{"compound": "C5Ge3Si8", "space_group": "P-4, tetragonal", "system": "neutral V_Si center (4-fold site), 32-atom cell, from the pure elements", "method": "RPBE", "remark": "doubtful: it includes the strain energy of another functional's geometry", "defect formation enthalpy ΔH_f [eV]": 1.73}
{"compound": "(110) rock-salt indium nitride surface", "space_group": "Fm-3m, cubic", "system": "11.5 Å film", "method": "HSE06", "work function [eV]": 4.73}
{"compound": "ordered Ta0.5Nb0.5Co3", "space_group": "P4/mmm, tetragonal", "system": "neutral Nb_Ta center, 32-atom cell", "method": "GGA-PBE", "density of states within about 0.4 eV of the Fermi energy [states/eV per atom]": 1.091}
{"compound": "2H-tantalum disulfide", "method": "PBE+D3(BJ)", "density of states within about 0.2 eV of the Fermi energy [states/eV per atom]": 0.748}
{"compound": "Al4Cu", "space_group": "I4/mmm, tetragonal", "system": "Fe_Cu center, 1 in 5", "method": "GGA-PBE", "substitutional energy [eV]": -0.44}
{"compound": "(110) Rb2Se3 surface", "space_group": "Cmc21, orthorhombic", "system": "6.2 Å film", "method": "PBE+D3", "electron affinity [eV]": 2.20}
{"compound": "AuCd2SbTe5", "space_group": "P3m1", "system": "neutral antisite Te on the Au sublattice, 36 atoms per supercell", "method": "rev-vdW-DF2", "density of states within about 0.4 eV of the Fermi energy [states/eV per atom]": 0.417}
{"compound": "Al3CuLa", "space_group": "I4mm, tetragonal", "method": "GGA-PBE", "calculated energy gap [eV]": 0.00}
{"compound": "(110) InSn surface", "space_group": "P4/mmm, tetragonal", "system": "9.4 Å film", "method": "GGA-PBE", "work function [eV]": 4.06}
{"compound": "(11-20) NiAs-type aluminum arsenide surface", "space_group": "P63/mmc, hexagonal", "system": "9.4 Å film", "method": "GGA-PBE", "remark": "doubtful: it includes the strain energy of another functional's geometry", "E_surf [J/m^2]": 0.70}
{"compound": "Pt2S3Se3Sn", "space_group": "Cm, monoclinic", "method": "HSE06@PBE", "calculated smallest direct gap [eV]": 1.211}
{"compound": "3R-NbS2", "space_group": "R3m", "method": "PBE+D3(BJ)", "remark": "doubtful", "density of states within about 0.4 eV of the Fermi energy [states/eV per atom]": 0.683}
{"compound": "ordered MoSe1.25S0.75", "space_group": "Cm, monoclinic", "system": "Sb_Mo center (site 2 of 4), 1 in 8", "method": "r2SCAN+D3(BJ)", "net spin magnetic moment per cell [μB]": 1, "maximum local spin moment [μB]": 0.276}
{"compound": "(010) As2Ga3P surface", "space_group": "Imm2, orthorhombic", "system": "11.8 Å film", "method": "r²SCAN", "valence band maximum below the vacuum level [eV]": 5.25}
{"compound": "Bi3S2Sb3Se4", "space_group": "P3m1, trigonal", "method": "r2SCAN+D3(BJ)", "density of states within about 0.4 eV of the Fermi energy [states/eV per atom]": 0.151}
{"compound": "Pd6Si2Ge", "space_group": "P-6", "method": "MACE-MPA-0 (machine-learned potential)", "G_VRH [GPa]": 49.01, "Young's modulus (Voigt–Reuss–Hill average) [GPa]": 133.5, "frequency of the highest optical mode at Γ in the computed cell [cm⁻¹]": 347.2, "mixing energy relative to Pd2Si and Pd2Ge in the P31m structure [meV per atom]": -14.12, "Poisson's ratio (Voigt–Reuss–Hill average)": 0.362, "isotropic aggregate V_P [km s⁻¹]": 4.863}
{"compound": "InSbTe3", "space_group": "R3m", "system": "sheet, 3 layers", "method": "PBEsol+D3(BJ)", "remark": "doubtful", "density of states within about 0.2 eV of the Fermi energy [states/eV per atom]": 0.160}
{"compound": "Li2ZnGe", "space_group": "F-43m", "system": "(110) surface, 10.8 Å film", "method": "GGA-PBEsol", "E_surf [J/m^2]": 0.76}
{"compound": "claudetite (As2O3)", "space_group": "P21/c", "system": "sheet, 1 layer", "method": "LDA", "electron affinity [eV]": 2.12}
{"compound": "(010) PdSi2Ti surface", "space_group": "Pmc21, orthorhombic", "system": "14.3 Å film", "method": "optB88-vdW", "work function [eV]": 4.77}
{"compound": "L10 CuPd", "space_group": "P4/mmm", "method": "WC", "remark": "doubtful", "density of states within about 0.4 eV of the Fermi energy [states/eV per atom]": 0.683}
{"compound": "AuLa", "space_group": "Cmcm, orthorhombic", "system": "Cu_Au center, under -0.5% of biaxial strain in the (001) plane, 1 in 12", "method": "PET-MAD-S 1.6 (machine-learned potential)", "substitutional energy [eV]": 1.46}
{"compound": "HfSe4Sn", "space_group": "P-3m1, trigonal", "system": "neutral Hf_Sn center, 24-atom cell", "method": "PBE+D3(BJ)", "average nearest-neighbor outward relaxation at the defect site [Å]": -0.032, "largest atomic shift in the host crystal [Å]": 0.040}
{"compound": "(100) alpha-cristobalite-like carbon dioxide surface", "space_group": "P41212, tetragonal", "system": "6.1 Å film", "method": "HSE06@PBE", "valence band maximum below the vacuum level [eV]": 10.78}
{"compound": "(100) BrClTi surface", "space_group": "P4/nmm, tetragonal", "system": "11.0 Å film", "method": "WC", "valence band maximum below the vacuum level [eV]": 4.27}
{"compound": "(110) ordered Sc0.5Al0.5N surface", "space_group": "P4/mmm, tetragonal", "system": "17.2 Å film", "method": "PBE0", "calculated energy gap [eV]": 2.89}
{"compound": "CdMg5Se6", "space_group": "P3m1", "method": "vdW-DF-cx", "E_f [eV per atom]": -1.17}
{"compound": "chromium trioxide", "space_group": "Ama2, orthorhombic", "system": "neutral V_Cr center, 32-atom cell", "method": "r²SCAN", "net spin magnetic moment per cell [μB]": 0.000, "maximum local spin moment [μB]": 0.549}
{"compound": "ordered Ta0.5Nb0.5C", "space_group": "R-3m, rhombohedral", "method": "r²SCAN", "density of states within about 0.4 eV of the Fermi energy [states/eV per atom]": 0.328}
{"compound": "ordered W0.5Mo0.5Se2", "space_group": "P-6m2, hexagonal", "system": "neutral Mo_W center, under +3% of biaxial strain in the (0001) plane, 24-atom cell, from the pure elements", "method": "PBE+D3(BJ)", "defect formation enthalpy ΔH_f [eV]": -0.39}
{"compound": "InI", "space_group": "Cmcm", "system": "(010) surface, 12.4 Å film", "method": "GGA-PBEsol", "E_surf [J/m^2]": 0.14}
{"compound": "ordered SrZr0.5Ti0.5O3", "space_group": "Fm-3m, cubic", "method": "r²SCAN", "mean high-frequency relative permittivity": 4.804, "direction-averaged n(0)": 2.192, "linear birefringence (e-ray index minus o-ray index)": 0.000}